First-principles data

Task: estimate the rev-vdW-DF2 result for Ir4NiSi2 (R-3m, rhombohedral) (biaxial ε∥ = +1.5%, (0001) plane).
Answer: density of states within about 0.2 eV of the Fermi level 0.611 states/eV per atom

Q: What does r2SCAN give for IrNiCuAl3 (P4mm, tetragonal)?
A: The density of states within about 0.2 eV of the Fermi level is 0.211 states/eV per atom.

Task: estimate the r2SCAN+rVV10+SOC result for La2Ni2Sn (Immm) (on the lattice of La2Pd2Sn).
Answer: density of states within about 0.2 eV of the Fermi level 0.482 states/eV per atom

Task: estimate the PBEsol result for TaCu3 (Pm-3m, cubic).
Answer: density of states within about 0.2 eV of the Fermi level 1.490 states/eV per atom and mean Fermi velocity 2.396 10⁵ m/s

Q: What does r2SCAN+SOC give for LaAgNiZn (R3m) (on the lattice of LaRhNiZn)?
A: The density of states within about 0.2 eV of the Fermi level is 0.581 states/eV per atom and the mean Fermi velocity is 4.467 10⁵ m/s.

Q: What does HISS give for Hf3P4 (R-3m) (remark: doubtful)?
A: The density of states within about 0.2 eV of the Fermi level is 0.278 states/eV per atom.

Task: estimate the PBEsol result for KRhF6 (R-3, rhombohedral) (10 GPa).
Answer: density of states within about 0.2 eV of the Fermi level 0.680 states/eV per atom, spin polarisation near the Fermi level -99.57 % and largest spin moment on one atom 0.989 μB

Task: estimate the r2SCAN+rVV10 result for Cu3Au-type ZrPt3.
Answer: density of states within about 0.2 eV of the Fermi level 0.151 states/eV per atom and mean Fermi velocity 3.953 10⁵ m/s

Task: estimate the PBEsol result for CsCl-type FeV (biaxial ε∥ = -3%, (001) plane).
Answer: density of states within about 0.2 eV of the Fermi level 1.357 states/eV per atom, mean Fermi velocity 2.700 10⁵ m/s, spin polarisation near the Fermi level 50.26 %, largest spin moment on one atom 0.753 μB and mean in-plane stress, positive in tension -5.427 GPa
In the lab, unstrained FeV (Pm-3m) shows an ordered moment of 0.91 μB (for Fe, ordered alloy, average Fe moment).

Task: estimate the WC result for BeAg2GeTe4 (I-42m, tetragonal) (cell parameters taken from BeAg2SnTe4).
Answer: density of states within about 0.2 eV of the Fermi level 0.331 states/eV per atom

Task: estimate the r2SCAN+SOC result for Y3LuB4 (Cm, monoclinic) (biaxial ε∥ = +1.6%, (001) plane).
Answer: density of states within about 0.2 eV of the Fermi level 0.588 states/eV per atom

Q: What does r2SCAN+rVV10 give for Ta4Mo (R-3m, rhombohedral)?
A: The density of states within about 0.2 eV of the Fermi level is 1.028 states/eV per atom.

Task: estimate the r2SCAN result for YScCTe (P-6m2, hexagonal) (cell parameters taken from YScCSe).
Answer: density of states within about 0.2 eV of the Fermi level 0.128 states/eV per atom

Q: What does HISS give for V2AlC MAX phase (P63/mmc) (-1.5% biaxial strain in the (10-10) plane)?
A: The density of states within about 0.2 eV of the Fermi level is 0.385 states/eV per atom, the energy relative to the unstrained cell is 5.998 meV/atom and the mean in-plane stress, positive in tension is -6.050 GPa.

Q: What does PBEsol give for YPd5Te (P4/mmm, tetragonal) (remark: doubtful: the average over energy may be far from the value at the Fermi level itself, and can even change the other way)?
A: The density of states within about 0.2 eV of the Fermi level is 0.396 states/eV per atom.

Task: estimate the LDA result for NbMo (Imma, orthorhombic).
Answer: density of states within about 0.2 eV of the Fermi level 0.610 states/eV per atom and mean Fermi velocity 6.637 10⁵ m/s